Computed values

Crystal  Space group  observed  Functional  Remark  Incompressibility [GPa]
Co<sub>2</sub>FeNi  P3m1, #156  -  PBEsol  doubtful  225
CdGeHgP<sub>4</sub>Si  I-4, #82  -  HSE06  -  79
InGaNAs  P3m1  -  SevenNet-0 (machine-learned potential)  -  65
BaLaSb  I4/mmm, #139  -  PET-OMat-S (machine-learned potential)  -  29
Ga<sub>2</sub>La<sub>2</sub>Zn<sub>3</sub>  C2/m, #12  -  r²SCAN  -  63
HgS<sub>2</sub>Sn  R-3m, #166  -  PBEsol  -  25
Au<sub>2</sub>Cu<sub>5</sub>Pd<sub>4</sub>  C2/m, #12  -  PBEsol  -  182
Ru<sub>3</sub>Ti<sub>5</sub>  P4/mmm, #123  -  PET-MAD-S 1.6 (machine-learned potential)  -  138
CSi<sub>8</sub>Sn  Cm, #8  -  r²SCAN  -  98
ordered Hg<sub>0.75</sub>Zn<sub>0.25</sub>Se  I-42m, #121  -  Stillinger-Weber (force field)  -  55
Co<sub>2</sub>Ni<sub>3</sub>Pt<sub>2</sub>  I4/mmm, #139  -  EAM (force field)  -  180
Al<sub>2</sub>AsIn<sub>2</sub>PSb<sub>2</sub>  Amm2, #38  -  PBEsol  -  57
Pd<sub>5</sub>S<sub>2</sub>  C2/c, #15  -  PBEsol  -  159
Cl<sub>6</sub>KMn<sub>2</sub>Rb  Cmmm, #65  -  r²SCAN  -  36
Sn  Cmcm  Sn (β, I41/amd): bulk modulus = 58 GPa  r²SCAN  -  37
Ag<sub>4</sub>AuIn  C2/m, #12  -  PBEsol  -  118
BaMoNiO<sub>6</sub>Sr  F-43m, #216  -  PBEsol  -  153
AgCu<sub>4</sub>NiPt<sub>2</sub>  Pmm2, #25  -  EAM (force field)  -  141
CoNi<sub>3</sub>  P6<sub>3</sub>/mmc, #194  -  MACE-MPA-0 (machine-learned potential)  -  214
PtRhScSn  I-4m2, #119  -  PET-MAD-S 1.6 (machine-learned potential)  -  145
Sr6HfO8  Fm-3m  -  r²SCAN  -  94
Co<sub>4</sub>RhRu<sub>3</sub>  Pmm2, #25  -  MACE-MPA-0 (machine-learned potential)  -  237
C<sub>4</sub>NOZr<sub>6</sub>  C2/m, #12  -  r²SCAN  -  230
Mo<sub>3</sub>N<sub>4</sub>Ru  P-6m2, #187  -  PET-OMat-S (machine-learned potential)  -  322